DFT results

According to MS-PBEl, MnGeCl4 [C2/m] has a calculated max. energy gap near EF of 3.004 eV and a calculated energy gap between occupied and unoccupied states of 3.004 eV.